First-principles data

Within AM05, a neutral Zn monovacancy in V₄ZnC₂S [P6̄m2, #187] (32-atom host supercell, chemical potentials taken from the elemental phases) (remark: doubtful: it includes the strain energy of another functional's geometry) is found to have a defect formation energy of 2.38 eV.

A neutral S monovacancy in BaVS₂O₈ [R3̄, #148] (36-atom simulation cell) was studied in DFT-r2SCAN, where its theoretical largest spacing between adjacent energy levels near the Fermi level equals 1.611 eV and its theoretical energy separation between the highest filled and lowest empty states equals 1.611 eV.

MgW₄Ir₅ (110) [P4/mmm, #123] (film 5.9 angstroms in thickness) was studied in DFT-PBEsol (remark: doubtful), where its DOS near E_F (about ±0.2 eV) equals 0.831 states/eV per atom.

Within DFT-HSE06, a neutral Al-on-Co antisite (next to 7 Al and 1 Ti) in TiCo₆Al₅ [Cmmm, #65] (36-atom simulation cell) (remark: doubtful: the cells may be in different spin or electronic states, so their differences needn't come from the stated change) is found to have a DOS near E_F (about ±0.4 eV) of 0.260 states/eV per atom.

Neutral He in an interstitial position in MgIn₄Ga₄ [I4/mmm, #139] (27-atom host supercell, chemical potentials taken from the elemental phases) was studied in DFT-PBEsol, where its defect formation energy equals 2.32 eV.

BaSrCuGe [R3m, #160] was studied in DFT-r2SCAN, where its ΔH_f equals -0.41 eV/atom.

A P substitutional on C (site 7 of 8) in W₃Si₅C₈ [Pm, #6] (substituted fraction x = 1/16) was studied in BEEF-vdW, where its DOS near E_F (about ±0.4 eV) equals 0.347 states/eV per atom.

A Nb substitutional on Ta in Zr₂TaWC₄ [P2/m, #10] (substituted fraction x = 1/4) was studied in DFT-HSE06, where its DOS near E_F (about ±0.4 eV) equals 0.247 states/eV per atom.

Sc₄AsTe₃ (100) [I4/mmm, #139] (film 11.4 angstroms in thickness) was studied in DFT-r2SCAN, where its nearest-neighbor distance averaged over all atoms equals 2.777 Å, its z_max − z_min of the slab's atomic positions equals 9.411 Å and its minimum nearest-neighbour distance equals 2.618 Å.

Within PBEsol+DMFT, a neutral Zn-on-Cu antisite in Zn-kapellasite (H₆Cu₃ZnO₆Cl₂) (36-atom simulation cell) is found to have a largest paramagnetic-state d-shell local moment at long times of 0.891 μ_B and a max. d-shell μ_inst of 0.952 μ_B.

Within DFT-HSE06, Sc₂ZrN₂ (112̄0) [R3̄m, #166] (film 8.0 angstroms in thickness) is found to have an electron work function of 3.08 eV.

A Ta substitutional on Pt in L12 Pt₃Ag [Pm3̄m, #221] (substituted fraction x = 1/24) was studied in MS-B86bl, where its DOS near E_F (about ±0.4 eV) equals 0.759 states/eV per atom.